Relaxed structures from a DFT study of interstitial Cr in Ge4SeS3 (P-1)

They can include metastable forms and reference structures, such as a clean host or a free molecule. Learned potentials proposed many of the starting structures, and made any amorphous part.

A periodic cell (CrGe32S24Se8, charge +3, atomic moments summing to 2.6 μB), relaxed in r2SCAN+rVV10 with forces of up to 0.16 eV/Å left:
65
Lattice="2.3529 -11.3034 -0.0003 -11.5463 -0.0593 -0.0006 -3.515 2.8268 -10.6645" pbc="T T T"
Ge -1.196 -7.385 -9.801
Ge -8.077 -1.773 -9.484
Ge -6.918 -7.369 -9.431
Ge -10.239 -4.613 -9.437
Ge -4.675 -4.528 -9.353
Ge -2.376 -1.758 -9.403
Ge -11.411 0.922 -9.396
Ge -5.752 0.914 -9.413
S -9.224 -7.922 -9.168
S -3.522 -7.855 -9.213
S -12.743 -5.036 -9.238
S -13.857 0.543 -9.181
S -7.015 -4.982 -9.091
S -10.441 -2.231 -9.109
S -4.712 -2.142 -9.084
S -8.134 0.636 -9.08
Se -0.599 -7.817 -7.161
S -9.864 -5.071 -7.058
Se -6.467 -7.792 -6.99
S -4.117 -4.936 -7.022
Se -7.598 -2.139 -6.967
Se -1.796 -2.124 -6.987
S -10.949 0.564 -7.019
S -5.212 0.704 -7.045
Ge -9.628 -7.463 -6.78
Ge -1.754 -4.602 -6.774
Ge -2.822 0.961 -6.782
Ge -7.509 -4.652 -6.668
Ge -10.789 -1.842 -6.736
Ge -5.115 -1.697 -6.656
Ge -8.575 0.953 -6.704
Ge -4.037 -7.296 -6.648
Ge -1.677 -6.966 -4.809
Ge -9.837 -9.663 -4.009
Ge -7.767 -6.835 -3.982
Ge -11.176 -3.985 -3.96
Ge -5.397 -3.839 -4.014
Ge -8.885 -1.156 -4.036
Ge -3.122 -1.05 -3.962
Ge -4.077 -9.452 -3.946
Se -5.257 -6.37 -3.777
Se -12.127 -0.875 -3.782
Se -6.357 -0.698 -3.789
S -7.477 -9.231 -3.718
S -1.679 -9.049 -3.654
Se -11.014 -6.561 -3.719
S -8.79 -3.581 -3.721
S -3.025 -3.456 -3.709
Cr -0.625 -7.796 -1.871
S -2.403 -6.282 -1.707
S -9.234 -0.749 -1.655
S -4.585 -9.201 -1.608
S 1.231 -9.245 -1.584
S -0.044 -3.577 -1.602
S -5.884 -3.525 -1.643
S -8.055 -6.288 -1.526
S -3.543 -0.835 -1.498
Ge -6.977 -9.633 -1.374
Ge -8.257 -3.856 -1.366
Ge -4.697 -6.796 -1.292
Ge -2.436 -3.908 -1.343
Ge -11.598 -1.212 -1.317
Ge -5.969 -1.144 -1.303
Ge -10.099 -6.764 -0.552
Ge -1.168 -10.041 -0.535

A periodic cell (CrGe32S24Se8, charge +3, atomic moments summing to 2.6 μB), relaxed in r2SCAN+rVV10 with forces of up to 0.13 eV/Å left:
65
Lattice="2.3529 -11.3034 -0.0003 -11.5463 -0.0593 -0.0006 -3.515 2.8268 -10.6645" pbc="T T T"
Ge -6.763 -7.512 -9.411
Ge -1.059 -7.413 -9.445
Ge -10.254 -4.658 -9.372
Ge -8.039 -1.772 -9.386
Ge -11.404 0.946 -9.317
Ge -5.731 1.053 -9.324
Ge -4.602 -4.476 -9.174
Ge -2.391 -1.654 -9.204
S -9.145 -7.931 -9.117
S -3.444 -7.783 -9.107
S -12.631 -5.065 -9.105
S -6.84 -5.037 -9.08
S -10.43 -2.247 -9.058
S -8.123 0.644 -9.059
S -13.866 0.586 -9.037
S -4.836 -2.015 -8.914
Se -0.53 -7.779 -6.964
S -9.698 -5.106 -7.036
S -3.967 -4.978 -7.024
S -10.931 0.566 -6.953
Se -6.311 -7.813 -6.908
Se -7.66 -2.148 -6.863
Se -1.79 -2.143 -6.918
S -5.262 0.801 -6.914
Ge -9.53 -7.517 -6.763
Ge -3.807 -7.436 -6.75
Ge -1.557 -4.675 -6.769
Ge -7.367 -4.671 -6.662
Ge -10.778 -1.829 -6.697
Ge -8.548 0.957 -6.666
Ge -2.863 1.038 -6.608
Ge -5.303 -1.516 -6.198
Ge -1.788 -6.778 -4.106
Ge -9.755 -9.675 -4.045
Ge -4.114 -9.449 -3.978
Ge -7.538 -6.857 -4.034
Ge -11.047 -3.974 -4.042
Se -10.814 -6.512 -3.926
Ge -5.393 -3.867 -3.928
Ge -8.924 -1.138 -3.94
Ge -3.077 -1.003 -3.896
Se -6.379 -0.697 -3.754
S -7.407 -9.256 -3.672
S -1.707 -9.133 -3.681
Se -5.078 -6.365 -3.663
S -8.728 -3.55 -3.651
S -3.021 -3.423 -3.737
Se -12.084 -0.875 -3.636
S -4.523 -9.196 -1.586
S 1.249 -9.199 -1.647
Ge -10.24 -6.951 -1.581
S -8 -6.406 -1.633
S -2.211 -6.193 -1.649
S -0.111 -3.618 -1.599
S -5.842 -3.513 -1.567
S -9.193 -0.748 -1.551
S -3.486 -0.63 -1.536
Ge -2.586 -3.75 -1.429
Ge -6.928 -9.614 -1.28
Ge -1.196 -9.503 -1.321
Ge -8.23 -3.958 -1.298
Ge -5.857 -1.09 -1.211
Ge -4.603 -6.816 -1.135
Ge -11.532 -1.157 -1.105
Cr -0.35 -5.598 -0.252

A periodic cell (CrGe32S24Se8, charge +2, atomic moments summing to 3.3 μB), relaxed in r2SCAN+rVV10 with forces of up to 0.21 eV/Å left:
65
Lattice="2.3529 -11.3034 -0.0003 -11.5463 -0.0593 -0.0006 -3.515 2.8268 -10.6645" pbc="T T T"
Ge -2.378 -1.668 -9.671
Ge -4.608 -4.581 -9.473
Ge -8.088 -1.758 -9.451
Ge -6.901 -7.392 -9.373
Ge -1.102 -7.43 -9.393
Ge -5.782 1.099 -9.405
Ge -10.291 -4.655 -9.331
Ge -11.538 1.034 -9.314
S -4.708 -2.16 -9.185
S -10.446 -2.221 -9.068
S -13.944 0.627 -9.058
S -8.171 0.669 -9.051
S -9.269 -7.85 -9.035
S -3.491 -7.813 -9.043
S -12.683 -5.077 -9.013
S -6.954 -4.969 -9.038
S -3.939 -5.055 -6.965
Se -1.719 -2.199 -6.986
S -11.018 0.624 -6.966
S -5.254 0.65 -7.019
Se -6.401 -7.757 -6.894
Se -0.593 -7.814 -6.873
S -9.778 -5.045 -6.946
Se -7.577 -2.1 -6.932
Ge -5.094 -1.723 -6.828
Ge -9.608 -7.469 -6.659
Ge -3.871 -7.507 -6.661
Ge -1.52 -4.725 -6.651
Ge -7.426 -4.604 -6.686
Ge -10.739 -1.775 -6.697
Ge -2.908 0.991 -6.708
Ge -8.666 1.032 -6.624
Ge -5.08 -4.24 -4.838
Ge -2.637 -1.311 -4.767
Ge -9.955 -9.534 -3.934
Ge -4.153 -9.499 -3.908
Ge -1.898 -6.818 -3.9
Ge -7.723 -6.749 -3.935
Ge -11.012 -3.937 -3.921
Ge -8.893 -1.137 -3.937
Se -5.18 -6.477 -3.786
S -7.589 -9.149 -3.656
Se -10.925 -6.463 -3.703
S -2.787 -3.651 -3.743
Se -12.045 -0.763 -3.747
S -1.779 -9.224 -3.64
S -8.653 -3.523 -3.647
Se -6.457 -0.675 -3.535
Cr -4.579 -2.19 -3.2
S 1.14 -9.192 -1.557
S -8.045 -6.347 -1.557
S -9.339 -0.668 -1.569
S -4.672 -9.112 -1.549
S -2.275 -6.402 -1.522
S -5.741 -3.465 -1.526
S 0.056 -3.524 -1.514
S -3.55 -0.736 -1.515
Ge -1.281 -9.621 -1.29
Ge -7.073 -9.542 -1.298
Ge -2.333 -3.989 -1.256
Ge -8.133 -3.909 -1.307
Ge -10.415 -6.835 -1.234
Ge -4.696 -6.702 -1.225
Ge -0.138 -1.078 -1.193
Ge -5.788 -1.169 -0.699

A periodic cell (CrGe32S24Se8, charge +2, atomic moments summing to 3.3 μB), relaxed in r2SCAN+rVV10:
65
Lattice="2.3529 -11.3034 -0.0003 -11.5463 -0.0593 -0.0006 -3.515 2.8268 -10.6645" pbc="T T T"
Cr -7.745 2.691 -10.398
Ge -1.145 -7.367 -9.518
Ge -8.081 -1.813 -9.485
Ge -4.564 -4.674 -9.365
Ge -10.365 -4.631 -9.382
Ge -2.254 -1.777 -9.447
Ge -11.432 1.019 -9.366
Ge -5.557 0.878 -9.242
Ge -7.045 -7.318 -9.082
S -12.769 -5.036 -9.082
S -10.448 -2.2 -9.11
S -4.636 -2.245 -9.124
S -13.822 0.587 -9.088
S -3.517 -7.97 -9.002
S -9.294 -7.841 -9.017
S -6.998 -5.006 -9.011
S -8.016 0.636 -9.022
Se -0.671 -7.797 -6.998
S -9.884 -4.996 -6.988
S -4.051 -5.04 -7.001
Se -7.559 -2.122 -6.977
S -10.934 0.601 -7.016
Se -1.758 -2.156 -6.919
S -5.099 0.542 -6.932
Ge -5.019 -1.878 -6.752
Se -6.459 -7.772 -6.736
Ge -1.655 -4.7 -6.689
Ge -10.766 -1.808 -6.728
Ge -2.732 1.004 -6.719
Ge -9.76 -7.388 -6.617
Ge -3.94 -7.4 -6.57
Ge -7.53 -4.617 -6.605
Ge -8.602 0.983 -6.616
Ge -2.881 -1.284 -4.346
Ge -9.942 -9.548 -3.978
Ge -4.175 -9.503 -3.953
Ge -1.944 -6.739 -3.956
Ge -11.106 -3.903 -3.993
Ge -5.28 -3.906 -4.044
Ge -8.877 -1.124 -3.982
Ge -7.746 -6.745 -3.919
Se -10.979 -6.428 -3.753
S -2.884 -3.624 -3.755
Se -12.024 -0.777 -3.815
Se -6.333 -0.742 -3.785
S -7.589 -9.154 -3.651
S -1.789 -9.161 -3.72
Se -5.209 -6.401 -3.726
S -8.726 -3.522 -3.7
S -3.337 -0.764 -1.797
S -4.651 -9.177 -1.602
S 1.12 -9.132 -1.585
S -2.318 -6.361 -1.581
S -8.113 -6.328 -1.555
S -5.795 -3.529 -1.643
S -0.016 -3.503 -1.614
S -9.241 -0.692 -1.62
Ge -5.779 -1.196 -1.462
Ge -1.237 -9.497 -1.432
Ge -2.409 -3.904 -1.355
Ge -7.035 -9.587 -1.319
Ge -8.225 -3.908 -1.337
Ge -11.645 -1.148 -1.304
Ge -10.489 -6.761 -1.249
Ge -4.697 -6.771 -1.244

A periodic cell (CrGe32S24Se8, charge +1, atomic moments summing to 3.9 μB), relaxed in r2SCAN+rVV10 with forces of up to 0.18 eV/Å left:
65
Lattice="2.3529 -11.3034 -0.0003 -11.5463 -0.0593 -0.0006 -3.515 2.8268 -10.6645" pbc="T T T"
Ge -5.698 1.439 -10.195
Ge -8.401 -1.732 -10.024
Ge -12.559 -7.451 -9.376
Ge -6.878 -7.426 -9.371
Ge -10.279 -4.677 -9.309
Ge -4.554 -4.635 -9.323
Ge -2.256 -1.738 -9.343
Ge -11.529 0.991 -9.281
S -3.415 -7.751 -9.158
S -10.499 -2.267 -9.07
S -8.331 0.73 -9.116
S -9.249 -7.879 -9.029
S -12.655 -5.061 -9.033
S -6.931 -4.994 -9.046
S -13.936 0.606 -9.027
S -4.588 -2.228 -8.877
Cr -6.387 -0.585 -8.74
S -3.955 -5.095 -6.983
S -9.743 -5.03 -6.954
Se -6.366 -7.777 -6.887
Se -0.597 -7.808 -6.88
Se -1.748 -2.167 -6.866
Se -7.497 -2.114 -6.882
S -5.183 0.546 -6.865
S -11.057 0.62 -6.92
Ge -3.84 -7.508 -6.721
Ge -9.622 -7.442 -6.658
Ge -1.593 -4.701 -6.661
Ge -7.358 -4.633 -6.676
Ge -10.788 -1.773 -6.659
Ge -8.671 0.992 -6.724
Ge -2.833 0.952 -6.648
Ge -5.038 -1.778 -6.355
Ge -4.105 -9.559 -3.959
Ge -1.879 -6.803 -3.954
Ge -11.041 -3.929 -3.974
Ge -3.023 -1.155 -3.958
Ge -9.908 -9.552 -3.943
Ge -7.703 -6.795 -3.923
Ge -5.31 -3.909 -3.934
Ge -8.811 -1.157 -3.939
Se -10.934 -6.443 -3.689
Se -5.179 -6.402 -3.708
S -2.932 -3.545 -3.671
Se -12.099 -0.792 -3.682
S -7.536 -9.196 -3.618
S -1.732 -9.2 -3.606
S -8.675 -3.563 -3.619
Se -6.302 -0.773 -3.613
S -4.596 -9.197 -1.564
S 1.173 -9.169 -1.562
S -2.288 -6.343 -1.558
S 0.013 -3.535 -1.572
S -8.065 -6.367 -1.543
S -5.822 -3.505 -1.485
S -9.174 -0.725 -1.54
S -3.52 -0.657 -1.493
Ge -2.363 -3.949 -1.359
Ge -6.987 -9.6 -1.261
Ge -1.213 -9.466 -1.242
Ge -10.429 -6.816 -1.181
Ge -4.659 -6.791 -1.244
Ge -8.265 -3.964 -1.246
Ge -11.546 -1.19 -1.236
Ge -5.932 -1.052 -1.086

A periodic cell (CrGe32S24Se8, charge +1, atomic moments summing to 3.9 μB), relaxed in r2SCAN+rVV10 with forces of up to 0.19 eV/Å left:
65
Lattice="2.3529 -11.3034 -0.0003 -11.5463 -0.0593 -0.0006 -3.515 2.8268 -10.6645" pbc="T T T"
Ge -6.776 -7.39 -9.488
Ge -1.211 -7.279 -9.468
Ge -8.048 -1.755 -9.47
Ge -2.273 -1.817 -9.48
Ge -11.451 0.965 -9.493
Ge -10.356 -4.566 -9.361
Ge -4.542 -4.581 -9.4
Ge -5.764 1.104 -9.409
S -9.214 -7.886 -9.182
S -13.848 0.609 -9.158
S -3.534 -7.786 -9.078
S -12.731 -4.953 -9.063
S -6.926 -4.994 -9.099
S -10.434 -2.159 -9.106
S -4.645 -2.163 -9.114
S -8.157 0.666 -9.107
S -10.926 0.624 -7.057
S -5.212 0.686 -7.061
Se -6.395 -7.773 -6.977
Se -0.638 -7.707 -6.986
S -9.795 -5.008 -7.037
S -4.031 -4.968 -7.016
Se -7.539 -2.13 -6.974
Se -1.79 -2.056 -6.969
Ge -9.706 -7.372 -6.749
Ge -3.899 -7.361 -6.674
Ge -7.387 -4.654 -6.726
Ge -1.677 -4.575 -6.658
Ge -10.829 -1.809 -6.69
Ge -5.027 -1.735 -6.743
Ge -8.516 1.021 -6.72
Ge -2.884 1.088 -6.749
Ge -9.658 -9.742 -4.874
Ge -4.164 -9.521 -3.969
Ge -7.73 -6.815 -4.011
Ge -1.934 -6.735 -3.98
Ge -11.06 -3.912 -4.023
Ge -5.309 -3.876 -4.031
Ge -3.078 -1.03 -3.995
S -7.563 -9.229 -3.866
Ge -8.817 -1.191 -3.945
Se -12.101 -0.752 -3.875
Se -10.959 -6.452 -3.779
Se -5.201 -6.409 -3.785
Se -6.301 -0.745 -3.781
S -1.787 -9.13 -3.684
S -8.679 -3.603 -3.71
S -2.934 -3.459 -3.733
Cr -8.541 -10.585 -2.095
S -5.768 -3.539 -1.652
S 1.124 -9.11 -1.551
S -8.069 -6.439 -1.627
S -2.334 -6.279 -1.618
S -0.036 -3.544 -1.616
S -9.143 -0.819 -1.553
S -3.423 -0.657 -1.609
S -4.553 -9.121 -1.541
Ge -8.152 -4.003 -1.361
Ge -2.442 -3.872 -1.377
Ge -1.218 -9.548 -1.31
Ge -10.446 -6.798 -1.266
Ge -4.691 -6.695 -1.284
Ge -5.803 -1.114 -1.307
Ge -0.01 -1.353 -0.68
Ge -6.663 -9.564 -0.579

A periodic cell (CrGe32S24Se8, atomic moments summing to 3.3 μB), relaxed in r2SCAN+rVV10:
65
Lattice="2.3529 -11.3034 -0.0003 -11.5463 -0.0593 -0.0006 -3.515 2.8268 -10.6645" pbc="T T T"
Ge -6.849 -7.472 -9.401
Ge -1.131 -7.432 -9.404
Ge -4.465 -4.9 -9.383
Ge -13.484 -1.846 -9.436
Ge -10.29 -4.661 -9.325
Ge -7.928 -1.883 -9.336
Ge -5.639 0.893 -9.296
Ge -11.478 0.958 -9.348
S -9.223 -7.918 -9.096
S -3.484 -7.787 -9.077
S -12.687 -5.076 -9.072
S -6.888 -5.063 -9.086
S -5.223 -1.757 -9.066
S -13.861 0.552 -9.099
S -8.054 0.554 -9.088
S -10.456 -2.283 -9.036
S -9.768 -5.11 -6.99
S -4.043 -4.982 -7.049
Se -1.862 -2.143 -6.964
S -10.943 0.547 -6.991
Se -6.357 -7.859 -6.912
Se -0.581 -7.812 -6.938
S -5.212 0.712 -6.902
Se -7.653 -2.193 -6.809
Ge -9.608 -7.515 -6.739
Ge -3.851 -7.418 -6.738
Ge -7.396 -4.714 -6.69
Ge -1.666 -4.653 -6.721
Ge -10.848 -1.867 -6.698
Ge -5.103 -1.745 -6.703
Ge -8.551 0.9 -6.736
Ge -2.816 0.97 -6.716
Ge -9.864 -9.636 -3.988
Ge -7.651 -6.85 -4.002
Ge -1.939 -6.744 -3.995
Ge -11.127 -3.942 -4.01
Ge -5.435 -3.885 -3.963
Ge -3.135 -1.007 -3.958
Ge -4.176 -9.53 -3.929
Ge -8.904 -1.148 -3.943
Se -10.952 -6.483 -3.847
S -3.053 -3.434 -3.752
Se -5.179 -6.409 -3.691
Se -12.145 -0.832 -3.658
Se -6.375 -0.767 -3.703
S -7.519 -9.238 -3.622
S -1.806 -9.112 -3.631
S -8.786 -3.556 -3.648
S 1.147 -9.166 -1.592
S -8.105 -6.38 -1.601
S -2.337 -6.203 -1.579
S -5.821 -3.57 -1.565
S -0.15 -3.578 -1.591
S -3.512 -0.657 -1.573
S -4.603 -9.213 -1.543
Ge -10.377 -6.89 -1.457
S -9.248 -0.757 -1.541
Ge -2.653 -3.747 -1.419
Ge -1.277 -9.546 -1.261
Ge -8.247 -3.935 -1.262
Ge -6.997 -9.639 -1.232
Ge -5.886 -1.139 -1.203
Ge -4.709 -6.797 -1.138
Ge -11.609 -1.184 -1.105
Cr -0.462 -5.525 -0.047

A periodic cell (CrGe32S24Se8, atomic moments summing to 3.3 μB), relaxed in r2SCAN+rVV10 with forces of up to 0.11 eV/Å left:
65
Lattice="2.3529 -11.3034 -0.0003 -11.5463 -0.0593 -0.0006 -3.515 2.8268 -10.6645" pbc="T T T"
Ge -1.079 -7.409 -9.453
Ge -6.82 -7.516 -9.35
Ge -10.285 -4.645 -9.376
Ge -8.056 -1.775 -9.443
Ge -2.276 -1.775 -9.441
Ge -11.477 1.001 -9.39
Ge -5.714 1.029 -9.39
Ge -4.465 -4.661 -9.255
S -9.204 -7.869 -9.098
S -3.457 -7.856 -9.101
S -12.684 -5.056 -9.079
S -10.421 -2.214 -9.116
S -4.645 -2.237 -9.092
S -13.87 0.592 -9.1
S -8.1 0.651 -9.078
S -6.815 -5.059 -8.855
Se -0.557 -7.8 -6.966
S -9.813 -5.031 -6.989
S -10.956 0.61 -7.025
S -5.166 0.602 -7.042
Se -6.306 -7.836 -6.858
S -3.921 -5.052 -6.904
Se -7.549 -2.142 -6.907
Se -1.751 -2.148 -6.949
Ge -3.785 -7.461 -6.698
Ge -9.6 -7.438 -6.723
Ge -1.556 -4.664 -6.68
Ge -10.796 -1.787 -6.738
Ge -5.026 -1.807 -6.725
Ge -8.571 0.946 -6.691
Ge -2.787 0.974 -6.728
Ge -7.506 -4.602 -6.461
Ge -4.111 -9.629 -4.139
Ge -1.89 -6.772 -4.06
Ge -9.869 -9.57 -4.032
Ge -11.16 -3.897 -3.988
Ge -5.389 -3.896 -3.957
Ge -8.881 -1.162 -4.015
Ge -3.128 -1.111 -3.996
Ge -7.644 -6.824 -3.931
Se -6.337 -0.866 -3.864
S -1.716 -9.188 -3.799
Se -10.95 -6.42 -3.754
Se -12.152 -0.784 -3.771
S -7.511 -9.228 -3.672
S -8.78 -3.561 -3.713
Se -5.167 -6.438 -3.635
S -3.01 -3.497 -3.643
S -4.568 -9.602 -1.786
S 1.159 -9.172 -1.641
S -8.101 -6.359 -1.576
S -2.26 -6.265 -1.644
S -5.899 -3.477 -1.625
S -0.046 -3.487 -1.61
S -9.27 -0.762 -1.618
S -3.533 -0.64 -1.619
Ge -1.171 -9.595 -1.494
Ge -6.908 -9.652 -1.332
Ge -10.461 -6.791 -1.261
Ge -8.236 -3.915 -1.333
Ge -2.46 -3.874 -1.294
Ge -11.631 -1.152 -1.277
Ge -5.99 -0.987 -1.341
Ge -4.671 -6.278 -1.136
Cr -3.166 -8.241 -0.554

A periodic cell (CrGe32S24Se8, charge -1, atomic moments summing to 2.7 μB), relaxed in r2SCAN+rVV10 with forces of up to 0.19 eV/Å left:
65
Lattice="2.3529 -11.3034 -0.0003 -11.5463 -0.0593 -0.0006 -3.515 2.8268 -10.6645" pbc="T T T"
Ge -8.018 -2.005 -9.529
Ge -5.406 1.116 -9.495
Ge -6.729 -7.605 -9.356
Ge -1.099 -7.415 -9.406
Ge -10.261 -4.581 -9.352
Ge -4.523 -4.607 -9.358
Ge -2.221 -1.721 -9.397
Ge -11.33 0.945 -9.311
S -9.159 -7.917 -9.107
S -3.464 -7.819 -9.112
S -12.636 -5.056 -9.079
S -6.866 -4.959 -9.082
S -10.414 -2.186 -9.102
S -4.6 -2.169 -9.127
S -8.672 1.173 -9.05
S -13.836 0.588 -9.022
S -5.215 0.678 -7.153
Se -7.571 -2.056 -7.074
S -9.72 -5.037 -7.014
S -3.949 -5.004 -7.011
Se -0.559 -7.791 -6.928
Se -1.761 -2.146 -6.92
S -11.049 0.629 -6.896
Se -6.398 -7.67 -6.821
Ge -9.568 -7.455 -6.762
Ge -7.34 -4.614 -6.764
Ge -5.067 -1.699 -6.799
Ge -3.864 -7.402 -6.71
Ge -1.577 -4.664 -6.716
Ge -10.809 -1.76 -6.687
Ge -8.641 1.029 -6.693
Ge -2.826 0.97 -6.717
Ge -9.913 -9.542 -3.971
Ge -4.162 -9.407 -3.954
Ge -1.92 -6.763 -3.955
Ge -11.095 -3.873 -4.011
Ge -5.322 -3.844 -3.996
Ge -8.96 -1.093 -3.953
Ge -3.116 -1.086 -4.006
Ge -7.676 -6.756 -3.943
Se -6.426 -0.665 -3.901
Se -10.975 -6.39 -3.705
S -8.742 -3.497 -3.666
S -2.925 -3.505 -3.722
Se -12.189 -0.757 -3.725
S -7.527 -9.176 -3.634
S -1.767 -9.14 -3.604
Se -5.198 -6.31 -3.645
S -4.59 -9.227 -1.601
S 1.155 -9.134 -1.576
S -8.079 -6.323 -1.561
S -0.052 -3.451 -1.591
S -5.822 -3.34 -1.608
S -9.197 -0.73 -1.553
S -3.624 -0.685 -1.598
S -2.307 -6.275 -1.527
Ge -2.34 -3.936 -1.452
Ge -6.086 -0.871 -1.419
Ge -6.958 -9.606 -1.271
Ge -8.223 -3.905 -1.254
Ge -1.219 -9.524 -1.203
Ge -10.448 -6.771 -1.201
Ge -0.114 -1.017 -1.117
Ge -4.677 -6.737 -1.01
Cr -3.942 -2.634 -0.006

A periodic cell (CrGe32S24Se8, charge -2, atomic moments summing to 1.9 μB), relaxed in r2SCAN+rVV10:
65
Lattice="2.3529 -11.3034 -0.0003 -11.5463 -0.0593 -0.0006 -3.515 2.8268 -10.6645" pbc="T T T"
Ge -11.133 1.003 -9.692
Ge -8.048 -1.72 -9.609
Ge -1.105 -7.382 -9.493
Ge -6.751 -7.421 -9.361
Ge -2.285 -1.864 -9.41
Ge -5.676 1.041 -9.439
Ge -4.594 -4.606 -9.344
Ge -10.346 -4.477 -9.348
S -10.45 -2.038 -9.337
S -8.047 0.643 -9.259
S -9.109 -7.969 -9.168
S -3.461 -7.845 -9.104
S -12.719 -5.019 -9.08
S -6.982 -4.999 -9.088
S -4.697 -2.198 -9.111
S -13.592 0.42 -8.964
Cr -11.438 -0.544 -7.777
Se -7.564 -2.122 -7.054
S -5.259 0.672 -7.088
Se -0.517 -7.829 -6.989
S -3.99 -5.01 -7.017
S -9.955 -4.61 -7.007
Se -6.325 -7.9 -6.949
Se -1.744 -2.143 -6.917
Ge -9.191 0.542 -6.881
Ge -9.5 -7.668 -6.814
Ge -5.08 -1.697 -6.754
Ge -3.891 -7.45 -6.731
Ge -7.569 -4.65 -6.733
Ge -1.6 -4.677 -6.702
Ge -2.84 0.981 -6.658
S -11.504 1.285 -6.343
Ge -10.504 -2.074 -6.062
Ge -4.156 -9.508 -4.007
Ge -7.694 -6.783 -3.962
Ge -1.842 -6.789 -3.999
Ge -11.072 -3.91 -3.958
Ge -5.314 -3.861 -4.044
Ge -8.851 -1.142 -4.003
Ge -3.113 -1.087 -3.965
Ge -9.919 -9.555 -3.91
Se -10.871 -6.513 -3.77
Se -5.163 -6.379 -3.77
Se -6.361 -0.727 -3.767
S -1.771 -9.171 -3.652
S -2.944 -3.496 -3.7
Se -12.13 -0.789 -3.743
S -7.533 -9.171 -3.583
S -8.722 -3.515 -3.615
S -5.787 -3.53 -1.667
S -4.617 -9.192 -1.619
S -8.059 -6.377 -1.588
S -2.273 -6.319 -1.619
S -9.284 -0.657 -1.647
S -3.389 -0.69 -1.602
S -0.009 -3.474 -1.535
S 1.169 -9.176 -1.383
Ge -7.016 -9.54 -1.261
Ge -4.648 -6.771 -1.282
Ge -2.399 -3.898 -1.326
Ge -1.215 -9.589 -1.241
Ge -10.437 -6.818 -1.249
Ge -8.152 -3.932 -1.213
Ge -11.647 -1.117 -1.248
Ge -5.834 -1.144 -1.191

A periodic cell (CrGe32S24Se8, charge +2, atomic moments summing to 3.3 μB), relaxed in r2SCAN+rVV10 with forces of up to 0.26 eV/Å left:
65
Lattice="2.3529 -11.3034 -0.0003 -11.5463 -0.0593 -0.0006 -3.515 2.8268 -10.6645" pbc="T T T"
Ge -10.725 -4.771 -10.262
Ge -8.251 -1.373 -10.029
Ge -6.836 -7.501 -9.381
Ge -1.069 -7.517 -9.419
Ge -2.259 -1.74 -9.404
Ge -4.45 -4.597 -9.331
Ge -11.496 1.037 -9.335
Ge -5.657 1.001 -9.335
S -12.775 -5.146 -9.214
S -3.423 -7.9 -9.081
S -9.217 -7.833 -9.1
S -4.622 -2.207 -9.083
S -10.458 -2.129 -9.13
S -8.095 0.764 -9.102
S -13.881 0.62 -9.049
S -6.8 -5.109 -8.862
Cr -8.707 -3.742 -8.898
S -9.64 -4.973 -7.012
S -3.871 -5.049 -6.996
Se -7.534 -2.226 -6.984
S -5.186 0.607 -6.98
S -10.975 0.676 -6.978
Se -6.285 -7.85 -6.895
Se -0.536 -7.759 -6.928
Se -1.771 -2.135 -6.927
Ge -1.494 -4.643 -6.752
Ge -3.753 -7.463 -6.712
Ge -9.556 -7.388 -6.747
Ge -5.05 -1.813 -6.721
Ge -10.82 -1.723 -6.723
Ge -8.592 0.932 -6.661
Ge -2.803 1.005 -6.67
Ge -7.369 -4.641 -6.36
Ge -9.925 -9.569 -3.997
Ge -4.094 -9.582 -4.025
Ge -7.632 -6.846 -3.974
Ge -1.866 -6.79 -3.996
Ge -11.084 -3.913 -3.954
Ge -5.244 -3.917 -3.952
Ge -8.842 -1.181 -3.972
Ge -3.09 -1.121 -3.964
S -7.51 -9.218 -3.663
S -1.743 -9.186 -3.676
Se -10.913 -6.425 -3.722
Se -5.141 -6.433 -3.725
Se -12.123 -0.783 -3.738
Se -6.332 -0.805 -3.73
S -8.692 -3.577 -3.584
S -2.914 -3.545 -3.63
S -4.582 -9.23 -1.605
S 1.169 -9.187 -1.619
S -2.266 -6.369 -1.588
S -0.021 -3.516 -1.57
S -9.256 -0.726 -1.561
S -3.469 -0.684 -1.591
S -8.113 -6.362 -1.531
S -5.811 -3.489 -1.5
Ge -6.94 -9.657 -1.386
Ge -1.214 -9.575 -1.299
Ge -4.587 -6.837 -1.294
Ge -2.383 -3.954 -1.295
Ge 1.004 -6.797 -1.226
Ge -8.241 -3.882 -1.203
Ge -0.113 -1.086 -1.237
Ge -5.843 -0.999 -1.23
